The indium–vacancy complex (In_Hf–V_O) in baddeleyite-type HfO2 (most favourable atomic arrangement for each defect charge) was studied in DD-r2SCAN (remark: not checked against measurements), where its E(+/−) - E_VBM equals 4.02 eV, its pressure coefficient of ε(+1/-1) − EV equals 0 meV/GPa and its shift per unit pressure of the (+1/-1) trap depth measured from the conduction band edge, EC − ET equals 8 meV/GPa.
the reaction CH3CH2I* → CH3CHI* + H* on Ru(0001) precovered with 5.9 Cl per nm² (1.02 nm² cell) was studied in optB88-vdW//rev-vdW-DF2 (remark: the same calculation in rev-vdW-DF2 missed its lab check on clean surfaces' barriers; the barrier may be too high, as the path starts above the reactants' lowest state), where its ETS − EIS, with the adsorbed reactant as initial state equals 1.06 eV and its reverse activation barrier from the separately adsorbed products equals 0.65 eV.
Within r2SCAN on HSE06 geometries, the aluminum–phosphorus complex (Al_Si–P_Si) in zircon-type HfSiO4 (charge +1, spin 1/2, about Cs symmetry, nucleus: O with 1 Si at 1.63 Å and 2 Hf at 2.12 to 2.27 Å, 2.81 Å from the atom with the most spin, mean of 2 alike) is found to have a ¹⁷O quadrupolar coupling constant CQ of -2.44 MHz and a spin density integrated over the atom's Voronoi cell of 0.027 electrons.
Within r2SCAN-D4/SMD//B3LYP-D4, the aqueous cleavage of the Si-N bond of Si(CH3)2(NH2)-NHSiH3 (a cluster model of SiCN) by water (helped by NH3) (3 further explicit waters, etchant at 1 mol/L, associative path) (remark: this method missed its lab check; ωB97M-V's Si-N barriers are far below those from measured etch rates) is found to have an effective activation Gibbs energy at 25 °C (maximum rise above the lowest preceding minimum, reactants included) of 79.7 kJ mol⁻¹ and a log10 k (Eyring, per bond, k in s⁻¹, 25 °C, 1 M etchant) of -1.2.
Within DFT-LDA, Al/Ta co-doped tetragonal Hf0.5Zr0.5O2 (P42/nmc) with 6.25% Al and 6.25% Ta on the cation sites (film constrained in plane to the (001) net of the polar phase, biaxially strained by 0%, own lowest-energy orientation, alloy modeled by one Hf14Zr14Al2Ta2O64 SQS) (remark: not checked against measurements; the tetragonal cell is distorted, and is tetragonal only on average) is found to have a shortest pseudocubic lattice parameter of 4.958 angstrom, an intermediate-length cell edge in the pseudocubic setting of 5.006 angstrom and a pseudocubic long-axis length of 5.193 angstrom.
the reactant complex of the gas-phase ligand exchange Ni(EtCp)2 + Al(CH3)3 → Ni(EtCp)(CH3) + Al(EtCp)(CH3)2 (triplet) was studied in ωB97X-D3(BJ), where its r(Al–C) for the bond made in the reaction equals 2.47 angstrom and its Mayer bond order of the Al–C bond formed in the reaction equals 0.26.
a parallel bilayer of GaSe-type InTe in AbbA BccB stacking (stacking written from the bottom layer up, anion sites capitalized) was studied in rev-vdW-DF2 (remark: not checked against measurements), where its valence band maximum with respect to the top-surface vacuum level equals -5.265 eV and its E_CBM − E_vac (top side) equals -4.360 eV.
Within BEEF-vdW on rev-vdW-DF2 geometries, an ordered monolayer of the alcohol C10H5F17O (R-OH → RO* + ½ H2, R = 1H,1H,2H,2H-perfluorodecyl) on bare Rh(111) (2.3 molecules per nm², 1 per cell) (remark: not checked against measurements) is found to have an average reaction energy per adsorbate (uncoated surface and gas as reference, negative = favourable) of -0.67 eV and a work function of the bare surface of 5.36 eV.
the aqueous reaction HOCl + H16Si10 (SMILES [SiH2]1[SiH]2[SiH2][SiH]3[SiH2][SiH]1[SiH2][SiH]([SiH2]2)[SiH2]3) → HCl + H16OSi10 (SMILES O[SiH]1[SiH]2[SiH2][SiH]3[SiH2][SiH]([SiH2]2)[SiH2][SiH]1[SiH2]3) (1 mol dm⁻³ in pure water, undissociated forms, no explicit solvent) was studied in PBE0-D3(BJ)/SMD//B3LYP-D4 (remark: checked against only a few measurements), where its reaction Gibbs energy ΔrG at 25 °C equals -311.5 kJ mol⁻¹.
Within r²SCAN, ZrO2 (Pca2_1, orthorhombic) (polar orthorhombic structure with a > c > b, pulled along [100], all other stress components relaxed to zero) (remark: on a coarse k-mesh that may miss the band edges) is found to have a band gap at the r2SCAN maximum stress of 4.60 eV.
Within RPBE, Au diffusion along the coincidence interface of Rh(111) with Al-terminated α-Al2O3(0001) (matched at 3:1 surface cells, rotated by 30°, Al2O3 strained by -2.2% and -2.2%) (remark: the same calculation in r2SCAN missed its lab check; an idealized interface; the cell's two interfaces act on each other across the thin layer) is found to have an energy of Au in the substitutional position above its ground-state configuration there of 0.00 eV and an energy of the Au_Rh–v_Rh pair above the most favourable Au configuration there of 0.69 eV.
Within PBEsol ΔSCF on r2SCAN+rVV10 geometries, a C atom (bonded to 3 H and Si; one of 3 alike) of intact adsorbed SiMe3Cl on bare non-crystalline Al2O3 (coverage = 0.90/nm2) (remark: not checked against measurements; one small patch, and a learned potential made the glass; at best metastable, as a reacted form is lower) is found to have a ΔBE(C 1s) vs. C bonded to 3 H and 1 Si in Me3SiCl(g) of 0.12 eV.
Within r²SCAN, an O atom (bonded to 1 In and 2 Ga at 1.84 to 2.10 Å) in amorphous indium-gallium oxide (1:2 In:Ga) (pristine, quenched model 6) (remark: such values missed their lab check; a learned potential made the glass) is found to have a ¹⁷O quadrupole coupling constant (C_Q) of 5.38 MHz and an EFG asymmetry parameter η of 0.25.
Within r2SCAN+rVV10, Cl2 on pristine cubic (bixbyite) In2O3(111) (adsorbed as the whole molecule, 0.56 per square nanometre) (remark: at best metastable, as a reacted form is lower in r2SCAN+rVV10) is found to have a net Bader charge of the adsorbate of -0.09 e and a vacuum level shift upon adsorption of -0.05 eV.
Within HSE06-D3(BJ)//r2SCAN+rVV10, the ligand transfer F* + AlCl2(CH3) → Cl* + AlFCl(CH3), which hands Cl to a top Mg atom (originally bonded to 5 F) on MgF2(110) facet (1.58 nm² surface cell) (remark: not checked against measurements; the ligand ends on another atom) is found to have a reaction energy ΔE = E(separated products) − E(separated reactants) of 0.06 eV.
anatase TiO2 with 3 B for Ti and 1 interstitial B in 12 formula units (lowest arrangement found, stress-free, space group P1, the ideal anatase cell's axes a ≤ b) was studied in r2SCAN+rVV10 (remark: not checked against measurements; includes local shifts around the defects), where its site-averaged Ti polar displacement δa equals 0.129 angstrom, its average polar displacement of Ti along b equals 0.016 angstrom, its mean polar displacement Δ_Ti along c equals 0.069 angstrom and its ionic dipole moment per unit volume from formal charges equals 22.0 μC/cm².
Within HSE, interstitial H near the interface of pseudomorphic Ge on Si(001) (depth 5.8 Å in Ge (interface 1), bonded to 2 Ge in charge state +1 and to 1 Ge in charge state -1) (remark: one site in one model; shallow levels aren't counted) is found to have a most stable charge state over the full Ge bandgap of -1 e.
Within HISS, the arsenic–nitrogen complex (As_N–N_i) in hexagonal GaN (M_tot = 0 μ_B at q = +1, M_tot = 1 μ_B at q = 0, metastable state at q = +1) (remark: the pair isn't bound at some charges; this method missed its lab check) is found to have an E(+/0) - E_VBM of 1.76 eV and an E_CBM - E(+/0) of 2.30 eV.
Within r2SCAN+rVV10, acetic acid adsorbed on bare anatase TiO2(001) (adsorbed as the whole molecule, 0.78 per square nanometre) (remark: the real surface's reconstruction is left out; the surface is metastable, as it has a lower form; at best metastable, as a reacted form is lower in r2SCAN+rVV10; a bond of the surface opens) is found to have a net Bader charge of the adsorbate of 0.07 e and a vacuum level shift upon adsorption of 0.27 eV.
An O atom (bonded to 1 In and 2 Ga at 1.88 to 2.16 Å) in amorphous indium-gallium oxide (1:1 In:Ga) (pristine, quenched model 5) was studied in r²SCAN (remark: such values missed their lab check; a learned potential made the glass), where its ¹⁷O quadrupole coupling constant (C_Q) equals 5.30 MHz and its EFG asymmetry parameter η equals 0.11.
a near-interfacial V_Si center in an Al2O3-on-Si(001) stack (0.2 Å into the Si from interface 1, the upper (001) face of Si against Al2O3, at a site bonded to 2 O + 2 Si) was studied in HSE (remark: one site in one model; its rebonding leaves an atom further out short of a bond), where its spin-only total magnetic moment of the supercell, charge state 0 equals 0.00 Bohr magnetons and its shortest O–O internuclear distance across the vacancy with defect charge q = 0 equals 2.35 angstrom.
Within LAK on r2SCAN geometries, an O atom (bonded to 3 In and 1 Zn; to 3 In and 2 Zn without the defect; 2.22 Å from the defect) at an O vacancy holding one H (charge -1; as H on metal; the missing O was bonded to 2 In, 1 Ga and 1 Zn; nearest metals Ga at 1.9 Å, Zn at 2.1 Å, In at 2.2 Å, In at 2.4 Å and In at 3.6 Å) in a-In–Ga–Zn–O with cation ratio In:Ga:Zn = 3:2:1 (remark: such values missed their lab check; a learned potential made the glass; it may ionize in a larger cell; metals trap two of the electrons, and in HSE06 such forms are almost never as stable as charge +1) is found to have a ¹⁷O quadrupole coupling constant (C_Q) of -3.07 MHz.
GaAlAs2 in the P-4m2 structure with 3.12% substitution of Al by Si (3.4×10²⁰ cm⁻³) (ordered-alloy model without spin-orbit coupling, periodic arrangement of neutral dopant atoms, undoped bulk r2SCAN cell dimensions) was studied in r²SCAN (remark: not checked against measurements), where its doping-induced valence band edge shift (aligned at the host cores) equals -0.020 eV, its spectral weight retained by the valence band edge equals 99 %, its VBM weight on Si equals 0.1 %, its CBM energy of the doped crystal relative to the pristine CBM, after alignment at the host cores equals -0.036 eV, its remaining spectral weight at the bottom of the conduction band equals 97 % and its Si-projected weight of the conduction-band edge equals 0.8 %.
Tin substituting for lanthanum (Sn_La) in A-type La2O3 (spin-polarized, total moment 1 μB at charge state 0 and 0 μB at charge state -1) was studied in r²SCAN (remark: one charge is never the lowest (negative U); such values missed their lab check), where its luminescence band width at 0 K for capture of an electron by the defect with charge 0 equals 0.51 eV.